DFT results

crystal	space group	system	functional	surface energy γ [J/m²]
LaOS(100) slab	Cmce, #64	outermost layer half a layer of S, subsurface La	DFT-r2SCAN	0.67